Q: What does r2SCAN meta-GGA give for Ag2GeS2Te (space group Imm2)?
A: The lowest optical phonon frequency at Γ (imaginary shown as negative) is 29.30 cm-1, the isotropic average of the lattice thermal conductivity tensor at 300 K is 0.482 W/m·K and the direction-averaged lattice contribution to the thermal conductivity at 300 K with every element isotopically pure is 0.485 W/m·K.

Q: What does HSE06 hybrid DFT give for Au3Zn2 (space group C2/m)?
A: The DOS within ~0.4 eV of EF is 0.211 states/eV per atom.

Q: What does DFT (PBEsol) give for Bi3Zn4Ba2P (space group C222)?
A: The average volume per atom is 25.4 A^3/atom.

Task: estimate the r2SCAN meta-GGA result for SnHgSeTe (space group P3m1).
Answer: theoretical E_gap 0.00 eV

Q: What does WC give for InLi2RbBr5Cl (space group P1) (at 1 GPa)?
A: The average volume per atom is 28.9 A^3/atom.

Task: estimate the r²SCAN+rVV10+SOC result for RuOF (space group P3m1).
Answer: magnetic moment 0.33 μB/atom

Task: estimate the PBEsol+DMFT result for NiFe2Mn (space group I4/mmm).
Answer: largest screened d-shell local moment in the paramagnetic phase 1.614 μ_B, max. instantaneous d moment 2.556 μ_B and quasiparticle mass enhancement 2.947

Q: What does LAK give for Mg2SeTe (space group R-3m) (+0.5% uniaxial strain along [1-100])?
A: The theoretical E_gap is 1.00 eV.

Q: What does HSE06 hybrid DFT give for aluminum niobate (space group I-4m2) (started as I-4m2)?
A: The theoretical minimum direct energy gap is 3.245 eV and the hole effective mass (harmonic mean over directions) is 2.610 m_e.

Task: estimate the DFT (PBEsol) result for Zn2CdMgO4 (space group R3m).
Answer: Debye temperature from elastic wave velocities 343.5 K

Q: What does DD-RSH-CAM+SOC give for BiY2SbSe6 (space group Pm) (on the lattice of Y2BiSbS6)?
A: The theoretical E_gap is 0.78 eV.

Q: What does optB86b-vdW give for Zr4Pt4PbGeSn2 (space group Cm) (remark: doubtful: it includes the strain energy of another functional's geometry)?
A: The excess enthalpy over a mechanical mixture of R3m Zr2Pt2GeSn and R3m Zr2Pt2PbSn is 3.177 meV per atom.